Computed values

## Pd13Ge2 (131) surface in P-1, No. 2
RPBE results
work function: 4.77 eV

## Ta2Ni7 (11-3) surface in C2/m, No. 12, spin-unpolarized
DFT (r2SCAN) results
work function: 4.88 eV

## MoGe2 (10-10) surface in P6222, No. 180
DFT (r2SCAN) results
surface energy: 1.47 J/m²

## MnBe8Si7As12P4 in P1, No. 1
DFT (r2SCAN) results
remark: the magnetic order is undecided
largest atomic moment: 3.48 μB
magnetisation: 0.06 T
size of the spin polarisation at Fermi level: 100 %
lead of parallel spins over the best other order: -2 meV per magnetic atom

## Ba5Ga6O14 in Cmc21, No. 36
r2SCAN, harmonic results
lowest optical phonon at Γ (negative if imaginary) by r2SCAN: 3 cm⁻¹
highest phonon at Γ without the LO shift by r2SCAN: 749 cm⁻¹
lowest phonon among the waves that double the cell (negative if imaginary) by r2SCAN: 6 cm⁻¹
most imaginary phonon (negative, or 0 if there is none) by r2SCAN: 0 cm⁻¹
top of the phonon spectrum by r2SCAN: 755 cm⁻¹
mean phonon frequency by r2SCAN: 309 cm⁻¹

## sulvanite Cu3NbTe4
hybrid DFT (HSE06) results
calculated band gap: 1.57 eV

## quadruple perovskite SmCu3Mn4O12 (211) surface in Im-3, No. 204
DFT (r2SCAN) results
surface energy: 1.58 J/m²

## Sc3InS6 in C2/c, No. 15
DFT (r2SCAN) results
formation energy: -1.81 eV per atom

## BiGeTe3 in P-31m
HSEsol results
calculated band gap: 0.75 eV

## tetragonal double perovskite Sr2CaWO6
r2SCAN+rVV10 results
density: 6.01 g/cm³
energy above competing phases: 16 meV/atom
cohesive energy: 6.24 eV/atom

## TaMo7 in Immm
DFT (r2SCAN) results
calculated band gap: 0.00 eV

## YInSe3 in Pnma
hybrid DFT (HSE06) results
volume: 24.0 Å³ per atom